near-interface Si dangling bond (back bonds: 2 Si, 1 O) in HfSiO4 on Si(001) (0.6 Å into the Si from interface 2, the lower (001) face of Si against HfSiO4, total charge 0, reaction: Si• + HF → Si-F + H) was studied in HSE (remark: one path at one site in one model; the released atom ends up bonded, not free; an end point may not be fully relaxed; more than one step, with one saddle converged; not checked against measurements), where its energy of the transition state relative to the neutral dangling bond alone and HF in the gas equals 1.05 eV.
Within HISS, a Ga dangling bond (backed by three N) near the interface of SiO2 on the polar faces of Al0.25Ga0.75N (0.6 Å into the Al0.25Ga0.75N from interface 1, the metal face, (0001), of Al0.25Ga0.75N against SiO2, total charge 0, reaction: among the atoms of Ga• + HF, a step that breaks O-H and forms O-H) (remark: one path at one site in one model; a more direct path may be much lower; not checked against measurements) is found to have an energy of the transition state relative to the neutral dangling bond alone and HF in the gas of 0.30 eV.